According to r²SCAN, Ni substitutionals on Si sites at the (113) TB in C54 TiSi2 (1.4 solute atoms nm⁻², cell setting with a shortest and c longest) has a nearest-neighbour Ni–Si spacing (minimum) of 2.24 Å, a nearest-neighbour Ni–Ti spacing (minimum) of 2.60 Å, a net atomic charge of the Ni solute from Bader analysis of -1.02 e and an additional expansion perpendicular to the boundary plane vs. the clean boundary of -0.09 Å.